| Formula | Space group | Case | Method | Remark | Energy relative to the Pm ordering with 67% unlike pairs [meV/atom] |
|---|---|---|---|---|---|
| InGa₂NAsP | Pm | ordered Pm structure with 56% unlike-atom pairs | TPSSh | doubtful: it includes the strain energy of another functional's geometry | -1.398 |
| GeBiSbSe₄ | Cm | - | rev-vdW-DF2 | - | 1.764 |
| ordered Ag₄Al₁.₅Ga₁.₅ | Pm | ordered Pm structure with 58% unlike-atom pairs | r²SCAN+D4+SOC | doubtful: it includes the strain energy of another functional's geometry | 0.387 |